optB88-vdW on rev-vdW-DF2 geometries gives an ordered monolayer of the amine C18H39N (R-NH2 → RNH2*, R = octadecyl) on bare rutile SnO2(110) (3.11 molecules per nm², 2 per cell) (remark: this kind of calculation missed its lab check; sensitive to the slab's thickness; such changes were mostly too negative) a surface-dipole contribution to the work function change on coating (vacuum-level step, no band bending) of -2.42 eV.
rev-vdW-DF2 gives an ordered monolayer of the carboxylic acid C11H5F17O2 (R-COOH → RCOO* + ½ H2, R = 1H,1H,2H,2H-perfluorodecyl) on Cu(110) (clean surface) (2.79 molecules per nm², 1 per cell) (remark: this kind of calculation missed its lab check; such changes were mostly too negative; a thicker slab binds a little more weakly) a work function shift ΔΦ on coating of 0.86 eV.
rev-vdW-DF2 predicts that an ordered monolayer of the alcohol C12H26O (R-OH → RO* + ½ H2, R = dodecyl) on clean TiN(100) surface (4.48 molecules per nm², 2 per cell) (remark: this kind of calculation missed its lab check; such changes were mostly too negative) has a work function shift ΔΦ on coating of 0.09 eV.
optB88-vdW on rev-vdW-DF2 geometries gives an ordered monolayer of the phosphonic acid C12H27O3P (R-PO(OH)2 → RPO3H* + H*, R = dodecyl, H* on a surface anion) on clean GaN(10-10) surface (2.43 molecules per nm², 2 per cell) (remark: this kind of calculation missed its lab check; such changes were mostly too negative; protons moved, so the layer isn't quite the equation's product) a surface-dipole contribution to the work function change on coating (vacuum-level step, no band bending) of 0.62 eV.
BEEF-vdW on rev-vdW-DF2 geometries predicts that an ordered monolayer of the sulfonic acid C6H6O3S (R-SO3H → RSO3* + ½ H2, R = phenyl) on Ru(0001) (clean surface) (3.17 molecules per nm², 1 per cell) (remark: this kind of calculation missed its lab check; such changes were mostly too negative) has a work function shift ΔΦ on coating of -2.49 eV.
BEEF-vdW on rev-vdW-DF2 geometries predicts that an ordered monolayer of the phosphonic acid C18H39O3P (R-PO(OH)2 → RPO3H* + H*, R = octadecyl, H* on a surface anion) on bare rutile TiO<sub>2</sub>(110) (3.49 molecules per nm², 2 per cell) (remark: this kind of calculation missed its lab check; sensitive to the slab's thickness; such changes were mostly too negative; protons moved, so the layer isn't quite the equation's product) has a surface-dipole contribution to the work function change on coating (vacuum-level step, no band bending) of -1.35 eV.
optB88-vdW on rev-vdW-DF2 geometries predicts that an ordered monolayer of the alkene C10H20 (C-H* + R-CH=CH2 → C-CH2CH2R*, R = octyl) on diamond(111) with each outermost C atom bearing one H (3.65 molecules per nm², 1 per cell) (remark: this kind of calculation missed its lab check; such changes were mostly too negative) has a surface-dipole contribution to the work function change on coating (vacuum-level step, no band bending) of -0.38 eV.
rev-vdW-DF2 gives an ordered monolayer of the amine C4H11N (R-NH2 → RNH2*, R = butyl) on clean MgO(100) surface (3.25 molecules per nm², 2 per cell) (remark: this kind of calculation missed its lab check; such changes were mostly too negative) a surface-dipole contribution to the work function change on coating (vacuum-level step, no band bending) of -1.10 eV.
r2SCAN+rVV10 on rev-vdW-DF2 geometries gives an ordered monolayer of the amine C8H19N (R-NH2 → RNH2*, R = octyl) on bare TiC(100) (5.36 molecules per nm², 1 per cell) (remark: this kind of calculation missed its lab check; such changes were mostly too negative) a work function shift ΔΦ on coating of -2.64 eV.
r2SCAN+rVV10 on rev-vdW-DF2 geometries predicts that an ordered monolayer of the carboxylic acid C13H26O2 (R-COOH → RCOO* + ½ H2, R = dodecyl) on bare CoSi2(111), ending in a Si-Co-Si trilayer (4.1 molecules per nm², 2 per cell) (remark: this kind of calculation missed its lab check; such changes were mostly too negative) has a work function shift ΔΦ on coating of -2.85 eV.
BEEF-vdW on rev-vdW-DF2 geometries gives an ordered monolayer of the carboxylic acid C12H24O2 (R-COOH → RCOO* + ½ H2, R = undecyl) on bare Ag(111) (3.97 molecules per nm², 2 per cell) (remark: this kind of calculation missed its lab check; such changes were mostly too negative) a work function shift ΔΦ on coating of 0.12 eV.
optB88-vdW on rev-vdW-DF2 geometries gives an ordered monolayer of the phosphonic acid C8H19O3P (R-PO(OH)2 → RPO3* + H2, R = octyl) on Ir(111) (clean surface) (3.93 molecules per nm², 1 per cell) (remark: this kind of calculation missed its lab check; such changes were mostly too negative; noisy by about 0.05 eV) a work function shift ΔΦ on coating of -1.65 eV.
BEEF-vdW on rev-vdW-DF2 geometries predicts that an ordered monolayer of the thiol C6H6S (R-SH → RS* + H*, R = phenyl, H* on a surface anion) on bare tetragonal SrTiO3(001), SrO-ended (2.2 molecules per nm², 2 per cell) (remark: this kind of calculation missed its lab check; such changes were mostly too negative) has a surface-dipole contribution to the work function change on coating (vacuum-level step, no band bending) of 2.37 eV.
optB88-vdW on rev-vdW-DF2 geometries predicts that an ordered monolayer of the phosphonic acid C7H9O3P (R-PO(OH)2 → RPO3H* + ½ H2, R = benzyl) on bare Rh(111) (3.22 molecules per nm², 1 per cell) (remark: this kind of calculation missed its lab check; such changes were mostly too negative; noisy by about 0.05 eV) has a work function shift ΔΦ on coating of -1.08 eV.
optB88-vdW on rev-vdW-DF2 geometries gives an ordered monolayer of the amine C4H11N (R-NH2 → RNH2*, R = butyl) on bare NiAl(110) (3.46 molecules per nm², 2 per cell) (remark: this kind of calculation missed its lab check; such changes were mostly too negative; noisy by about 0.05 eV) a work function shift ΔΦ on coating of -2.46 eV.
optB88-vdW on rev-vdW-DF2 geometries gives an ordered monolayer of the carboxylic acid C13H26O2 (R-COOH → RCOO* + H*, R = dodecyl, H* on a surface anion) on bare (1-102) surface of α-Al<sub>2</sub>O<sub>3</sub> (4.11 molecules per nm², 1 per cell) (remark: this kind of calculation missed its lab check; such changes were mostly too negative) a surface-dipole contribution to the work function change on coating (vacuum-level step, no band bending) of -1.42 eV.